Relaxed structures from a DFT study of the reaction Si-H* + Y(MeCp)3 → Si-Y(MeCp)2* + MeCpH (ligand exchange on a hydrogen-ended surface) on Si(100)-(2×1), with one H on each dimer atom

They can include metastable forms, forms that only their symmetry keeps from distorting, and reference structures, such as a clean host or a free molecule. Many lattices were held, and may come from another functional. Learned potentials proposed many of the starting structures, and made any amorphous part.

A slab (12 C, 37 H, 56 Si and 1 Y atoms), relaxed in r2SCAN+rVV10 with the first 32 atoms held:
106
Lattice="10.8715 0 0 0 10.8715 0 0 0 30" pbc="T T F"
H 0.806 0.806 6.006
H 6.239 0.804 6
H 1.912 1.912 6.006
H 7.35 1.914 6
H 3.524 3.524 6.006
H 8.957 3.522 6
H 4.63 4.63 6.006
H 10.068 4.632 6
H 0.804 6.239 6
H 6.242 6.242 6.006
H 7.348 7.348 6.006
H 1.914 7.35 6
H 3.522 8.957 6
H 8.959 8.959 6.006
H 4.632 10.068 6
H 10.066 10.066 6.006
Si 0 0 6.928
Si 5.436 0 6.928
Si 2.718 2.718 6.928
Si 8.154 2.718 6.928
Si 0 5.436 6.928
Si 5.436 5.436 6.928
Si 2.718 8.154 6.928
Si 8.154 8.154 6.928
Si 4.077 1.359 8.287
Si 9.513 1.359 8.287
Si 1.359 4.077 8.287
Si 6.795 4.077 8.287
Si 4.077 6.795 8.287
Si 9.513 6.795 8.287
Si 1.359 9.513 8.287
Si 6.795 9.513 8.287
Si 8.127 0.019 9.642
Si 5.46 2.692 9.647
Si 10.848 2.742 9.637
Si 8.177 5.406 9.645
Si 2.693 5.461 9.635
Si 0.021 8.135 9.644
Si 5.418 8.18 9.64
Si 2.744 10.851 9.649
Si 1.35 1.362 10.914
Si 4.07 4.08 10.91
Si 6.801 6.801 10.912
Si 9.506 9.513 10.921
Si 6.789 1.345 11.09
Si 9.506 4.056 11.085
Si 1.368 6.801 11.074
Si 4.102 9.526 11.086
Si 10.843 0.023 12.23
Si 2.714 2.719 12.224
Si 5.428 5.45 12.214
Si 8.16 8.143 12.245
Si 8.154 2.677 12.495
Si 0.003 5.431 12.45
Si 2.732 8.18 12.463
Si 5.457 10.863 12.531
Si 3.99 1.452 13.736
Si 1.417 4.006 13.695
Si 6.701 4.136 13.674
Si 4.148 6.741 13.72
Si 9.475 6.862 13.707
Si 1.288 9.614 13.67
Si 9.544 1.219 13.785
Si 6.972 9.465 13.778
Si 2.165 0.538 14.917
Si 0.469 2.233 14.919
Si 4.889 3.289 14.917
Si 3.185 4.965 14.913
Si 7.69 5.877 14.881
Si 6.021 7.601 14.886
Si 10.401 8.675 14.89
Si 8.69 10.357 15.19
H 5.582 0.689 15.916
H 0.088 8.229 16.201
H 2.47 0.173 16.327
H 0.138 2.618 16.326
H 5.242 3.006 16.333
H 2.81 5.338 16.31
H 8.002 5.436 16.272
H 5.721 7.887 16.364
H 7.679 2.201 16.782
C 5.591 0.373 16.949
H 4.043 9.64 16.99
H 9.418 6.93 17.199
C 4.785 10.228 17.512
Y 7.219 9.324 17.553
C 7.4 2.037 17.826
C 6.429 0.906 17.963
C 8.994 7.46 18.039
H 6.964 2.97 18.204
H 10.38 9.186 18.287
H 8.319 1.856 18.39
H 7.237 6.197 18.593
C 9.508 8.64 18.621
C 7.846 7.075 18.777
C 5.13 10.106 18.875
C 6.141 0.192 19.151
H 4.682 9.427 19.587
C 8.675 8.981 19.714
C 7.652 8.004 19.827
H 6.601 0.37 20.115
H 8.816 9.821 20.382
H 5.763 7.347 20.627
C 6.658 7.891 20.938
H 6.351 8.87 21.313
H 7.093 7.343 21.782

A slab (12 C, 37 H, 56 Si and 1 Y atoms), relaxed in r2SCAN+rVV10 with the first 32 atoms held:
106
Lattice="10.8715 0 0 0 10.8715 0 0 0 30" pbc="T T F"
H 0.806 0.806 6.005
H 6.239 0.804 6
H 1.912 1.912 6.005
H 7.35 1.914 6
H 3.524 3.524 6.005
H 8.957 3.522 6
H 4.63 4.63 6.005
H 10.068 4.632 6
H 0.804 6.239 6
H 6.242 6.242 6.005
H 7.348 7.348 6.005
H 1.914 7.35 6
H 3.522 8.957 6
H 8.959 8.959 6.005
H 4.632 10.068 6
H 10.066 10.066 6.005
Si 0 0 6.928
Si 5.436 0 6.928
Si 2.718 2.718 6.928
Si 8.154 2.718 6.928
Si 0 5.436 6.928
Si 5.436 5.436 6.928
Si 2.718 8.154 6.928
Si 8.154 8.154 6.928
Si 4.077 1.359 8.287
Si 9.513 1.359 8.287
Si 1.359 4.077 8.287
Si 6.795 4.077 8.287
Si 4.077 6.795 8.287
Si 9.513 6.795 8.287
Si 1.359 9.513 8.287
Si 6.795 9.513 8.287
Si 8.136 0.019 9.642
Si 5.468 2.684 9.632
Si 10.849 2.739 9.647
Si 8.178 5.414 9.647
Si 2.688 5.467 9.633
Si 0.016 8.137 9.64
Si 5.412 8.176 9.647
Si 2.743 10.847 9.647
Si 1.35 1.345 10.923
Si 4.078 4.074 10.873
Si 6.805 6.806 10.924
Si 9.51 9.51 10.928
Si 6.803 1.351 11.079
Si 9.512 4.074 11.09
Si 1.35 6.804 11.073
Si 4.08 9.513 11.094
Si 2.724 2.729 12.189
Si 5.432 5.419 12.188
Si 8.144 8.179 12.264
Si 10.856 10.866 12.258
Si 8.17 2.691 12.488
Si 10.867 5.456 12.48
Si 2.697 8.157 12.483
Si 5.466 10.857 12.491
Si 4.018 1.451 13.665
Si 1.45 4.016 13.679
Si 6.708 4.133 13.678
Si 4.147 6.701 13.664
Si 9.43 6.885 13.747
Si 9.563 1.234 13.769
Si 6.921 9.48 13.798
Si 1.266 9.584 13.764
Si 2.242 0.538 14.883
Si 0.51 2.24 14.881
Si 4.926 3.224 14.914
Si 3.232 4.931 14.913
Si 7.617 5.919 14.891
Si 5.915 7.635 14.878
Si 10.261 8.744 14.959
Si 8.576 10.483 15.21
H 2.707 0.178 16.256
H 0.163 2.679 16.267
H 5.308 2.834 16.306
H 2.851 5.319 16.306
H 7.981 5.488 16.277
H 5.426 7.911 16.257
H 10.602 8.338 16.411
H 0.833 0.772 17.091
H 7.398 7.212 17.323
H 6.035 9.518 17.589
C 0.509 0.394 18.043
Y 9.264 9.771 18.06
C 7.46 7.898 18.153
H 1.59 9.326 18.211
C 6.744 9.107 18.296
C 0.914 10.054 18.643
H 10.044 2.022 18.769
C 10.498 1.052 18.931
C 8.265 7.728 19.303
H 6.657 0.944 19.495
H 8.923 6.891 19.503
C 7.086 9.689 19.544
C 0.275 9.963 19.903
C 6.48 0.06 20.119
C 10.369 0.264 20.101
C 8.022 8.824 20.163
H 5.395 10.823 20.203
H 0.392 9.161 20.622
H 6.873 0.269 21.115
H 8.461 8.97 21.14
H 8.928 1.427 21.196
C 9.724 0.702 21.375
H 9.309 10.742 21.948
H 10.467 1.19 22.016
